DFT results

At the r2SCAN meta-GGA level, Ni2PtCo2Cu3 (space group #69) shows a polycrystalline longitudinal sound velocity of 5.200 km/s, a S-wave velocity of the polycrystalline material of 2.647 km/s and a Debye characteristic temperature from elastic data of 387.5 K.
At the PET-OMAD-S (machine-learned potential) level, InSn3N (space group #221) shows a polycrystalline longitudinal sound velocity of 3.065 km/s, a S-wave velocity of the polycrystalline material of 0.685 km/s and a Debye characteristic temperature from elastic data of 83.30 K.
At the PET-OMat-S (machine-learned potential) level, CuNb3 (space group #223) shows a polycrystalline longitudinal sound velocity of 5.289 km/s, a S-wave velocity of the polycrystalline material of 2.614 km/s and a Debye characteristic temperature from elastic data of 340.5 K.
At the MACE-MPA-0 (machine-learned potential) level, RuMo7 (space group #229) (fixed V7Ru cell) shows a polycrystalline longitudinal sound velocity of 7.468 km/s, a S-wave velocity of the polycrystalline material of 3.183 km/s and a Debye characteristic temperature from elastic data of 449.9 K.
According to GGA-PBEsol, MnLaSi2 (space group #63) has a polycrystalline longitudinal sound velocity of 6.115 km/s, a S-wave velocity of the polycrystalline material of 3.606 km/s and a Debye characteristic temperature from elastic data of 454.3 K.
At the GGA-PBEsol level, Bi3La4Te (space group #13) shows a polycrystalline longitudinal sound velocity of 3.458 km/s, a S-wave velocity of the polycrystalline material of 1.927 km/s and a Debye characteristic temperature from elastic data of 196.0 K.
According to PET-OMat-S+D3(BJ) (machine-learned potential), dicesium cerium hexachloride (Cs2CeCl6) (space group #225) has a polycrystalline longitudinal sound velocity of 2.173 km/s, a S-wave velocity of the polycrystalline material of 1.058 km/s and a Debye characteristic temperature from elastic data of 109.7 K.
According to PET-MAD-S 1.6 (machine-learned potential), SnPtBa (space group #198) has a polycrystalline longitudinal sound velocity of 3.154 km/s, a S-wave velocity of the polycrystalline material of 1.434 km/s and a Debye characteristic temperature from elastic data of 154.0 K.
According to GGA-PBEsol, lithium aluminum diselenide (LiAlSe2) (space group #39) has a polycrystalline longitudinal sound velocity of 4.122 km/s, a S-wave velocity of the polycrystalline material of 2.143 km/s and a Debye characteristic temperature from elastic data of 250.9 K.
According to r2SCAN meta-GGA, CoAl7MoRu2 (space group #8) has a polycrystalline longitudinal sound velocity of 6.827 km/s, a S-wave velocity of the polycrystalline material of 3.814 km/s and a Debye characteristic temperature from elastic data of 524.2 K.
According to PET-MAD-S 1.6 (machine-learned potential), NaTlGeF6 (space group F-43m) has a polycrystalline longitudinal sound velocity of 3.421 km/s, a S-wave velocity of the polycrystalline material of 1.836 km/s and a Debye characteristic temperature from elastic data of 243.7 K.
According to GGA-PBEsol, In2Ti6O (space group #225) has a polycrystalline longitudinal sound velocity of 5.849 km/s, a S-wave velocity of the polycrystalline material of 3.019 km/s and a Debye characteristic temperature from elastic data of 402.4 K.
According to GGA-PBEsol, Fe5Hf (space group #216) has a polycrystalline longitudinal sound velocity of 5.514 km/s, a S-wave velocity of the polycrystalline material of 2.975 km/s and a Debye characteristic temperature from elastic data of 426.4 K.
According to r2SCAN meta-GGA, Ni2Co3Ru (space group #38) has a polycrystalline longitudinal sound velocity of 6.079 km/s, a S-wave velocity of the polycrystalline material of 3.187 km/s and a Debye characteristic temperature from elastic data of 473.8 K.
At the MACE-MPA-0 (machine-learned potential) level, RuBe4Ge (space group #216) shows a polycrystalline longitudinal sound velocity of 8.574 km/s, a S-wave velocity of the polycrystalline material of 4.265 km/s and a Debye characteristic temperature from elastic data of 672.5 K.
According to PET-OMat-S (machine-learned potential), NbRuCoTi (space group F-43m) (remark: not the ground state) has a polycrystalline longitudinal sound velocity of 5.588 km/s, a S-wave velocity of the polycrystalline material of 2.528 km/s and a Debye characteristic temperature from elastic data of 345.7 K.
According to r2SCAN meta-GGA, SnCr2C (space group #160) has a polycrystalline longitudinal sound velocity of 5.192 km/s, a S-wave velocity of the polycrystalline material of 3.118 km/s and a Debye characteristic temperature from elastic data of 430.3 K.
At the MACE-MPA-0 (machine-learned potential) level, Al2Ir (space group #225) shows a polycrystalline longitudinal sound velocity of 4.964 km/s, a S-wave velocity of the polycrystalline material of 2.348 km/s and a Debye characteristic temperature from elastic data of 305.8 K.
According to r2SCAN meta-GGA, VTiO4 (space group #31) (fixed VWO4 cell) has a polycrystalline longitudinal sound velocity of 6.538 km/s, a S-wave velocity of the polycrystalline material of 3.851 km/s and a Debye characteristic temperature from elastic data of 563.5 K.
According to GGA-PBEsol, TiCoNi2 (space group P4/mmm) (on the lattice of TiNi2Pd) has a polycrystalline longitudinal sound velocity of 5.648 km/s, a S-wave velocity of the polycrystalline material of 3.292 km/s and a Debye characteristic temperature from elastic data of 470.2 K.
At the PET-OMAD-S (machine-learned potential) level, CaCu (space group Pm-3m) shows a polycrystalline longitudinal sound velocity of 4.164 km/s, a S-wave velocity of the polycrystalline material of 2.268 km/s and a Debye characteristic temperature from elastic data of 271.5 K.
At the PET-OMAD-S (machine-learned potential) level, La2AgGa (space group Fm-3m) shows a polycrystalline longitudinal sound velocity of 2.937 km/s, a S-wave velocity of the polycrystalline material of 0.952 km/s and a Debye characteristic temperature from elastic data of 108.8 K.
At the MACE-MPA-0 (machine-learned potential) level, B1 scandium monophosphide shows a polycrystalline longitudinal sound velocity of 7.649 km/s, a S-wave velocity of the polycrystalline material of 4.657 km/s and a Debye characteristic temperature from elastic data of 576.6 K.
At the MACE-MPA-0 (machine-learned potential) level, IrNaCs2O6 (space group #225) shows a polycrystalline longitudinal sound velocity of 3.254 km/s, a S-wave velocity of the polycrystalline material of 1.432 km/s and a Debye characteristic temperature from elastic data of 185.7 K.
According to PET-OMAD-S (machine-learned potential), Nb15Ti (space group #221) has a polycrystalline longitudinal sound velocity of 4.453 km/s, a S-wave velocity of the polycrystalline material of 1.529 km/s and a Debye characteristic temperature from elastic data of 199.5 K.
According to CHGNet 0.3.0 (machine-learned potential), C15 Ir2Sc (space group #227) has a polycrystalline longitudinal sound velocity of 4.465 km/s, a S-wave velocity of the polycrystalline material of 1.656 km/s and a Debye characteristic temperature from elastic data of 217.5 K.
According to PET-OMat-S (machine-learned potential), InMnNb6 (space group #200) has a polycrystalline longitudinal sound velocity of 5.346 km/s, a S-wave velocity of the polycrystalline material of 2.368 km/s and a Debye characteristic temperature from elastic data of 305.1 K.
According to r2SCAN meta-GGA, Mn2SiSe4 (space group #121) (remark: doubtful: it relaxed to a cell whose proportions differ from the given one's by over 8%) has a polycrystalline longitudinal sound velocity of 3.537 km/s, a S-wave velocity of the polycrystalline material of 1.818 km/s and a Debye characteristic temperature from elastic data of 204.8 K.
At the MACE-MPA-0 (machine-learned potential) level, MnIrCoGe (space group F-43m) shows a polycrystalline longitudinal sound velocity of 4.883 km/s, a S-wave velocity of the polycrystalline material of 1.995 km/s and a Debye characteristic temperature from elastic data of 284.5 K.
At the PET-OMat-S (machine-learned potential) level, Pd7Si (space group Fm-3m) shows a polycrystalline longitudinal sound velocity of 4.612 km/s, a S-wave velocity of the polycrystalline material of 1.929 km/s and a Debye characteristic temperature from elastic data of 263.7 K.
According to GGA-PBEsol, Co2AlTi (space group #123) has a polycrystalline longitudinal sound velocity of 6.880 km/s, a S-wave velocity of the polycrystalline material of 3.733 km/s and a Debye characteristic temperature from elastic data of 542.7 K.
At the PET-OMAD-S (machine-learned potential) level, B2 CuSc shows a polycrystalline longitudinal sound velocity of 5.152 km/s, a S-wave velocity of the polycrystalline material of 2.734 km/s and a Debye characteristic temperature from elastic data of 357.1 K.